DFT results

| crystal | symmetry | system | theory | result |
|---|---|---|---|---|
| GeHfN2 | R-3m | - | optB88-vdW | lowest optical phonon frequency at Γ (imaginary shown as negative) -155.2 cm-1 |
| indium gallium phosphide In3GaP4 | P-43m | - | LDA | lowest optical phonon frequency at Γ (imaginary shown as negative) 68.05 cm-1 |
| aluminum gallium nitride Al3GaN4 | Pm-3m | +2.25% biaxial strain in the (001) plane | PBEsol | lowest optical phonon frequency at Γ (imaginary shown as negative) 197.3 cm-1; average high-frequency dielectric constant 5.937; directionally averaged long-wavelength refractive index 2.437 |
| cadmium zinc oxide CdZn2O3 | Imm2 | +1.5% biaxial strain in the (001) plane, other dimensions held | PET-MAD-S 1.6 (machine-learned potential) | lowest optical phonon frequency at Γ (imaginary shown as negative) 85.52 cm-1 |
| Sn3TiS4Se4 | P-3m1 | - | PET-OMAD-S+D3(BJ) (machine-learned potential) | lowest optical phonon frequency at Γ (imaginary shown as negative) 23.46 cm-1 |
| cubic CsPbBr3 | Pm-3m | +3.6% shear strain between [110] and [001] | PBE+D3 | lowest optical phonon frequency at Γ (imaginary shown as negative) 30.47 cm-1 |
| scandium hydride ScH2 | Fm-3m | on the lattice of LuH2 | SevenNet-l3i5 (machine-learned potential) | lowest optical phonon frequency at Γ (imaginary shown as negative) 764.1 cm-1 |
| aluminum phosphide AlP | P63/mmc | - | rev-vdW-DF2 | lowest optical phonon frequency at Γ (imaginary shown as negative) -124.7 cm-1 |
| nickeline (NiAs) | P63/mmc | +2% biaxial strain in the (10-10) plane | PBE | lowest optical phonon frequency at Γ (imaginary shown as negative) 116.8 cm-1 |
| CdI2-type HfS2 | - | - | r2SCAN+rVV10 | lowest optical phonon frequency at Γ (imaginary shown as negative) 158.8 cm-1 |
| TaB2 | P6/mmm | on the lattice of VB2 | optB88-vdW | lowest optical phonon frequency at Γ (imaginary shown as negative) 516.5 cm-1 |
| molybdenum iridium silicide MoIrSi | F-43m | - | r2SCAN | lowest optical phonon frequency at Γ (imaginary shown as negative) 246.0 cm-1 |
| α-LiAlO2 | - | +2% biaxial strain in the (0001) plane, other dimensions held | SevenNet-0 (machine-learned potential) | lowest optical phonon frequency at Γ (imaginary shown as negative) 201.1 cm-1 |
| magnesium zinc selenide Mg6ZnSe7 | R-3m | - | PBEsol | lowest optical phonon frequency at Γ (imaginary shown as negative) 39.45 cm-1 |
| c-BP | - | +3% uniaxial strain along [111], other dimensions held | PBE | lowest optical phonon frequency at Γ (imaginary shown as negative) 751.8 cm-1 |
| CoVAsO6 | Cc | - | SevenNet-l3i5 (machine-learned potential) | lowest optical phonon frequency at Γ (imaginary shown as negative) 61.33 cm-1 |
| RuNiCuAl3 intermetallic | P3m1 | - | MACE-MPA-0 (machine-learned potential) | lowest optical phonon frequency at Γ (imaginary shown as negative) 115.2 cm-1 |
| α-cristobalite SiO2 | P41212 | at 6 GPa | PBE | lowest optical phonon frequency at Γ (imaginary shown as negative) 77.70 cm-1 |
| Mn6SiSnC2 | P4/mmm | - | SevenNet-0 (machine-learned potential) | lowest optical phonon frequency at Γ (imaginary shown as negative) -115.3 cm-1 |
| NaYAsBr | P4/mmm | - | CHGNet 0.3.0 (machine-learned potential) | lowest optical phonon frequency at Γ (imaginary shown as negative) 47.55 cm-1 |
| Ru3Rh intermetallic | Pm-3m | - | PET-MAD-S 1.6 (machine-learned potential) | lowest optical phonon frequency at Γ (imaginary shown as negative) 131.1 cm-1 |